formula, symmetry, system, functional, remark, result
BeCd2Zn5S8, R3m, -, r2SCAN0+SOC, -, calculated band gap 3.66 eV
YIn₂S₃, P-3m1, -, LDA, doubtful: it includes the strain energy of another functional's geometry, formation energy -1.13 eV per atom
Cu4SnSb, P4/mmm, -, PET-OMat-S (machine-learned potential), doubtful: the cell is unstable against strain in DFT, elastic constant C44 25.80 GPa; Poisson's ratio (Hill average) 0.406
MnIn₂S₂Se₂, P1, -, r2SCAN, -, electron effective mass 0.18 electron masses
La2O, P63mc, -, HSE06, -, shear modulus (Hill average) 15.62 GPa; Young's modulus (Hill average) 42.64 GPa; elastic constant C11 95.07 GPa; elastic constant C12 41.06 GPa; elastic constant C13 28.79 GPa; elastic constant C33 86.99 GPa
La3FeGe, P4mm, -, r2SCAN+rVV10, -, density of states within about 0.2 eV of the Fermi level 0.457 states/eV per atom
VSeCl, C2/m, -, TM, -, magnetic moment 0.51 μB per atom
B₄PAs₂Sb, R3m, +0.5% (11-20) biaxial strain, r2SCANh, -, calculated band gap 1.12 eV